Compound, Space group, Case, Functional, Calculated smallest direct gap [eV]
AgBi3O4Br2(110) surface, "Amm2, no. 38", 5.9 Å film, vdW-DF2, 2.017